Calculated properties

Task: estimate the hybrid DFT (HSE06) result for the (101) surface plane of tetragonal Ga2SnBi2 (I4/mmm, #139) (film 3.7 angstroms in thickness).
Answer: theoretical band gap 0.00 eV

Q: What does DFT (r2SCAN) give for iridium at the rhodium position (site 1 of 2) in tetragonal Rh2CoAl4 (P4/mmm, #123) (1 out of 8)?
A: The density of states within about 0.4 eV of the Fermi level is 0.419 states/eV per atom.

Q: What does DFT (r2SCAN) give for the (001) surface plane of monoclinic yttrium pentaphosphide (P2_1/m, #11) (film 10.3 angstroms in thickness)?
A: The work function is 3.96 eV.

Task: estimate the DFT (LDA) result for the (001) surface plane of tetragonal NbMo2 (I4/mmm, #139) (film 9.5 angstroms in thickness).
Answer: theoretical band gap 0.00 eV

Q: What does BEEF-vdW give for the (110) surface of Ta8Ni (I4/mmm) (13.5 Å film)?
A: The work function is 5.02 eV.

Q: What does hybrid DFT (HSE06) give for monoclinic In8N5P3 (Pm, #6)?
A: The density of states within about 0.4 eV of the Fermi level is 0.051 states/eV per atom.

Task: estimate the DFT (PBEsol) result for a neutral In vacancy (site 1 of 8) in a sheet of In8TeS2Se5 (32-atom cell) (remark: doubtful).
Answer: net spin moment of the cell 0.333 μB and largest spin moment on one atom 0.040 μB

Q: What does r2SCAN+D3(BJ) give for a sheet of Nb3S4 (P-3m1) (2 layers)?
A: The density of states within about 0.2 eV of the Fermi level is 0.275 states/eV per atom.

Task: estimate the hybrid DFT (HSE06) result for the (100) surface of SrHfIr2Al (I-4m2) (4.2 Å film).
Answer: density of states within about 0.2 eV of the Fermi level 0.634 states/eV per atom

Task: estimate the DFT (r2SCAN) result for copper at the rhodium position in orthorhombic ZrRhAs (Pnma, #62) (25% Cu-doped).
Answer: lattice constant a 6.616 Å, lattice constant b 3.923 Å, lattice constant c 7.602 Å, mean distance from the doped site to its 12 nearest neighbours 2.850 Å and change in volume per atom -0.384 %

Task: estimate the HISS result for the (001) surface of Rb2PdH2 (I4/mmm) (12.7 Å film).
Answer: ionization potential 2.28 eV

Q: What does r2SCAN+D4 give for the (100) surface plane of monoclinic SrIn2I4 (C2/m, #12) (film 12.2 angstroms in thickness)?
A: The theoretical band gap is 2.71 eV.

Q: What does hybrid DFT (HSE06) give for the (100) surface plane of tetragonal Ru5Ir4 (I4/mmm, #139) (film 16.1 angstroms in thickness)?
A: The work function is 4.48 eV.

Q: What does hybrid DFT (HSE06) give for tetragonal AlGaTe5 (I-4, #82)?
A: The energy of formation is -0.36 eV per atom.

Task: estimate the DFT (r2SCAN) result for a neutral missing silver atom (site 3 of 3) in tetragonal Ag5Cu2 (I4/mmm, #139) (periodic cell with 35 atoms).
Answer: density of states within about 0.4 eV of the Fermi level 0.266 states/eV per atom

Q: What does DFT (r2SCAN) give for a neutral hydrogen interstitial in hexagonal ScAgGa (P-6m2, #187) (periodic cell with 36 atoms)?
A: The largest shift of a host atom is 0.253 Å.